hydroxyl-covered (0001) face of alpha-Al2O3 bearing 15.3 bridged OH groups per square nanometre, Ge atom (bonded to 4 F, and to O of the surface) of intact adsorbed GeF4, coverage 0.73 × 10¹⁴ cm⁻² by r2SCAN on r2SCAN+rVV10 geometries => Q_Bader of Ge (ground state) 2.68 e
fluorosilicate glass (SiOF) with 7% F (modelled as Si36F8O68), one Kr atom by r2SCAN+rVV10 (remark: not checked against measurements; the glass is a bond-switching model) => overall permeation barrier along the optimal minimum-energy path (MEP) through the glass, referenced to the isolated gas species (5-cell median) 0.92 eV, ZPE-corrected E_a for permeation (energy maximum on the lowest-barrier route through the amorphous solid, relative to the free gaseous permeant, median of 5 cells) 0.93 eV, median E_a for diffusion (highest transition state on the easiest route through the glass vs. the most stable site, n = 5 cells) 1.20 eV, E_diff incl. ZPE (top of easiest path through the glass vs. lowest site, median of 5 cells) 1.21 eV
gas-phase Cl-loss channel [GaCl2]⁺ → [GaCl]⁺ + Cl by ωB97M-V//ωB97X-D3(BJ) (remark: not checked against measurements) => fragmentation energy at 0 K 3.77 eV
amorphous mixed oxide of indium, gallium and zinc in the atomic proportions 3:2:1, In atom (neighbours O at 2.13, 2.19, 2.20 and 2.30 Å; H at 1.77 Å; nearest metal Ga at 2.92 Å; 1.77 Å from the defect) at an O vacancy holding one H (charge -1; as H on metal; the missing O was bonded to 2 In and 1 Zn; nearest metals In at 2.0 Å, Zn at 2.3 Å, In at 2.5 Å, Ga at 2.8 Å and Ga at 3.4 Å) by r2SCAN ΔSCF (remark: not checked against measurements; a learned potential made the glass; it may ionize in a larger cell; metals trap two of the electrons, and in HSE06 such forms are almost never as stable as charge +1; without the cell's charged background, about 0.2 eV higher per unit of positive charge) => In 3d core-level binding energy shift relative to the In average in the defect-free film 0.55 eV
Be-substituted polar orthorhombic HfO2 with Be on 6.25% of cation sites and 3.12% of the O sites vacant to compensate it, zero external stress, one special quasi-random Hf30Be2O62 cell, domain-wall-free switching with interchange of the spacer and polar layers by r2SCAN (remark: not checked against measurements; another path to the same state is lower) => polarization switching barrier 50.3 meV per formula unit
low-density amorphous structure of InGaZnO4 at 4.75 grams per cubic centimetre, O atom (bonded to 2 In and 2 Zn; 3.79 Å from the defect) at an O vacancy holding two H (charge +2; as one H on metal and a hydroxyl; the missing O was bonded to 2 In, 1 Ga and 1 Zn; nearest metals Zn at 2.0 Å, Ga at 2.1 Å, In at 2.6 Å, In at 2.7 Å and Ga at 3.3 Å) by r2SCAN (remark: such values missed their lab check; a learned potential made the glass) => ¹⁷O C_Q 2.64 MHz, η_Q 0.46
AlMe3 adsorbed on hydroxylated anatase TiO2(001), with 4.7 terminal OH per nm², 0.78 intact molecules per nm² by rev-vdW-DF2//r2SCAN+rVV10 (remark: not checked against measurements; the real surface's reconstruction is left out; at best metastable, as a reacted form is lower in r2SCAN+rVV10) => adsorption energy with respect to half a free trimethylaluminium dimer -0.72 eV
gaseous MoCl4(NEt2)⁻, triplet, anion of: tetrachloro(diethylamido)molybdenum by PBE0-D3(BJ)//ωB97X-D3(BJ) (remark: the singlet is spin-contaminated, so the true gap is probably about twice this) => E(singlet) − E(triplet) 0.38 eV